r²SCAN with independent particles and HSE06's gap, at long wavelengths run on orthorhombic AgPS (Pnma, No. 62) finished: zero-frequency birefringence at the independent-particle level = 0.148, index of refraction n(λ → ∞) at the independent-particle level = 2.93
DFT-r2SCAN run on cubic intermetallic Ni3In7 (Im-3m, No. 229) finished: theoretical density = 8.39 g/cm3, energy relative to competing phases = -15 meV atom⁻¹, cohesive energy (E_coh) = 3.26 eV atom⁻¹, DOS at the Fermi level = 0.21 per eV per atom
Boltzmann equation in r²SCAN+rVV10 run on monoclinic Ge2Te3 (C2/c, No. 15), temperature: 300 (remark: relaxed again to a volume 9% smaller than its try's) finished: r2SCAN BTE lattice thermal conductivity at 300 K, averaged over x, y and z = 0.57 W m-1 K-1, minimum over directions of the r2SCAN lattice thermal conductivity (LTC) at 300 K = 0.39 W m-1 K-1, ratio of the largest to the smallest principal lattice thermal conductivity at 300 K calculated with r2SCAN = 1.8, mode-averaged phonon linewidth normalized by frequency at 300 K with the r2SCAN meta-GGA = 2.1 %, wave-like tunneling fraction of the lattice thermal conductivity at 300 K from the Boltzmann transport equation with r2SCAN = 12.61 %
DFT-HSE06 run on monoclinic Ga2Cu2Te3S (C2, No. 5) finished: net magnetization = 0.00 μB per atom
an optimally tuned hybrid (PBE-based) run on orthorhombic P4ON6 (Pnnm, No. 58) finished: excess of the minimum direct energy gap over Eg as predicted by the optimally tuned hybrid = 0.33 eV, tuned short-range exact-exchange mixing parameter = 30.7 %, spread of the WF selected for tuning = 1.17 Å²
G0W0 with the Wannier-Mott model (from r²SCAN) run on rhombohedral AlCdSbSe (R3m, No. 160) (remark: with the binding by the Wannier-Mott model) finished: calculated optical bandgap at the G0W0/BSE level = 1.47 eV, lowest direct excitonic transition energy from G₀W₀ and the Bethe–Salpeter equation = 1.47 eV
DFT-r2SCAN run on CaRhIn4 (Pmma) finished: V/N = 23.0 Å³ per atom
r²SCAN+U run on rhombohedral MgHfBr6 (magnesium hafnium bromide) (R3, No. 146), (0001) facet finished: specific surface energy = 0.02 J m-2